First-principles data

Mg<sub>2</sub>Sn<sub>3</sub>O<sub>8</sub> (magnesium tin oxide) in P6<sub>3</sub>mc was studied in HSE06, where its magnetic moment equals 0.00 Bohr magnetons per atom.
Within r2SCAN+U+rVV10, CuFO<sub>3</sub>P in P-1 is found to have a magnetic moment of 0.00 Bohr magnetons per atom.
Sc4Ir2In5 in Pbam was studied in r²SCAN, where its magnetic moment equals 0.00 Bohr magnetons per atom.
Within r²SCAN, HfTi<sub>5</sub>C<sub>5</sub> (hafnium titanium carbide) in C2/m is found to have a magnetic moment of 0.00 Bohr magnetons per atom.
Within r2SCAN+U, AsKNiO<sub>4</sub> in R-3 is found to have a magnetic moment of 0.00 Bohr magnetons per atom.
Within r²SCAN, intermetallic PrRhIn in P-62m (remark: 4f moments left out) is found to have a magnetic moment of 0.00 Bohr magnetons per atom.
NiV<sub>4</sub>S<sub>8</sub> (nickel vanadium sulfide) in C2/m was studied in r²SCAN, where its magnetic moment equals 0.00 Bohr magnetons per atom.
Within r²SCAN, Sc<sub>2</sub>N (scandium nitride) in I4<sub>1</sub>/amd is found to have a magnetic moment of 0.25 Bohr magnetons per atom.
Within r2SCAN+rVV10, intermetallic SrLa<sub>5</sub>Bi<sub>6</sub> in C2/m is found to have a magnetic moment of 0.00 Bohr magnetons per atom.
Within rev-vdW-DF2, ClH<sub>2</sub>LuO<sub>2</sub> in P2<sub>1</sub>/m is found to have a magnetic moment of 0.00 Bohr magnetons per atom.
Within r²SCAN, La<sub>4</sub>Au<sub>2</sub>O<sub>9</sub> (lanthanum gold oxide) in Pbcn is found to have a magnetic moment of 0.00 Bohr magnetons per atom.
Within r²SCAN, Sn<sub>3</sub>O<sub>4</sub> (tin oxide) in P4<sub>2</sub>/mbc is found to have a magnetic moment of 0.00 Bohr magnetons per atom.
Rb<sub>2</sub>Mn<sub>3</sub>Te<sub>4</sub> (rubidium manganese telluride) in Ibam was studied in r²SCAN, where its magnetic moment equals 0.00 Bohr magnetons per atom.
Within r²SCAN, PbSc<sub>2</sub>Te<sub>4</sub> (lead scandium telluride) in P2/m is found to have a magnetic moment of 0.00 Bohr magnetons per atom.
Within r2SCAN+rVV10, intermetallic BaCaZn in P4/nmm (remark: the magnetic order is undecided) is found to have a magnetic moment of 0.02 Bohr magnetons per atom.
YRh6P4 in P-6 was studied in r²SCAN, where its magnetic moment equals 0.00 Bohr magnetons per atom.
Within r²SCAN, Mg2CdZnS4 in I-42m is found to have a magnetic moment of 0.00 Bohr magnetons per atom.
Bi<sub>2</sub>NbO<sub>9</sub>SmTi in P2<sub>1</sub> was studied in HSEsol (remark: 4f moments left out), where its magnetic moment equals 0.00 Bohr magnetons per atom.
ordered Sn<sub>0.5</sub>Ge<sub>0.5</sub>Te in R3m was studied in r2SCAN+rVV10, where its magnetic moment equals 0.00 Bohr magnetons per atom.
Within optB88-vdW, RhSnS in P21/c is found to have a magnetic moment of 0.00 Bohr magnetons per atom.
Co3Pt8 in C2/m was studied in r²SCAN, where its magnetic moment equals 0.82 Bohr magnetons per atom.
Within r2SCAN+rVV10, RbV<sub>3</sub>O<sub>8</sub> (rubidium vanadium oxide) in P2<sub>1</sub>/m is found to have a magnetic moment of 0.00 Bohr magnetons per atom.
Sr<sub>2</sub>BeO<sub>3</sub> (strontium beryllium oxide) in C2/c was studied in r²SCAN, where its magnetic moment equals 0.00 Bohr magnetons per atom.
Zn3BeSe4 in P-43m was studied in HSE06, where its magnetic moment equals 0.00 Bohr magnetons per atom.
KCdAs (potassium cadmium arsenide) in P4/nmm was studied in r2SCAN+rVV10, where its magnetic moment equals 0.00 Bohr magnetons per atom.
Within r²SCAN, Ti2MoIn in Fm-3m is found to have a magnetic moment of 0.00 Bohr magnetons per atom.
Hg<sub>2</sub>Se<sub>4</sub>Si in I-42m was studied in r2SCAN+rVV10, where its magnetic moment equals 0.00 Bohr magnetons per atom.
Within HSE06, PmAg<sub>3</sub>Te<sub>3</sub> (promethium silver telluride) in R-3 (remark: 4f moments left out) is found to have a magnetic moment of 0.00 Bohr magnetons per atom.
Within HSE06+D3, N<sub>18</sub>W in P-3 is found to have a magnetic moment of 0.00 Bohr magnetons per atom.
inverse perovskite OPbYb<sub>3</sub> was studied in r²SCAN, where its magnetic moment equals 0.00 Bohr magnetons per atom.
Ag<sub>2</sub>GeHgS<sub>4</sub> in I-42m was studied in HSE06, where its magnetic moment equals 0.00 Bohr magnetons per atom.
Within r²SCAN, intermetallic Gd<sub>2</sub>Co<sub>2</sub>Al in Immm is found to have a magnetic moment of 2.60 Bohr magnetons per atom.